DFT results

## amorphous InGaZnO4 of low density (5.53 g/cm³), In atom (neighbours O at 2.06, 2.08, 2.18 and 2.25 Å; nearest metal In at 3.05 Å; 1.88 Å from the defect) at an O vacancy (charge +1; the missing O was bonded to 2 In and 1 Ga; nearest metals In at 1.9 Å, In at 2.2 Å, Ga at 2.9 Å, Ga at 3.2 Å and Zn at 3.2 Å)
HSE06 on r2SCAN geometries results
remark: not checked against measurements; a learned potential made the glass; this method's Ga and In couplings were 30 to 70% too small in two measured radicals; the isotropic part lacks core polarization; this form is never the stable one in HSE06
¹¹⁵In hyperfine tensor average (Axx + Ayy + Azz)/3: 1690 MHz
smallest-magnitude principal value of the ¹¹⁵In hyperfine tensor: 1613 MHz
¹¹⁵In hyperfine coupling tensor principal component (intermediate in magnitude): 1618 MHz
largest-magnitude eigenvalue of the In-115 hyperfine matrix: 1838 MHz